When a Na dopant on a Ga site (Na_Ga) in hexagonal gallium nitride (charge state -2, C_3v symmetry) is calculated with RPBE at r2SCAN's lattice, the average distance between the defect Na atom and 4 neighboring N atoms is 2.182 Å.